Calculated properties

formula  space group  case  method  principal ¹³C hyperfine value (smallest in size) [MHz]  principal ¹³C hyperfine value (middle in size) [MHz]  principal ¹³C hyperfine value (largest in size) [MHz]  core-polarization part of the isotropic ¹³C hyperfine coupling [MHz]
cubic diamond (carbon)  -  hafnium substitutional, charge +1, spin 1/2, about Cs symmetry, nucleus: C with 4 C at 1.51 to 1.60 Å and 1 Hf at 2.27 Å, 1.53 Å from the atom with the most spin, mean of 2 alike  HSE06  -4.58  -9.38  -10.4  0.21
3C-SiC  F-43m  B on Si's site next to C on Si's site, 3C polytype, charge 0, spin 1/2, about Cs symmetry, nucleus: C with 1 B at 1.64 Å and 3 Si at 1.90 to 1.91 Å, 3.18 Å from the atom with the most spin, mean of 2 alike  HSE06  5.80  6.01  14.7  -2.75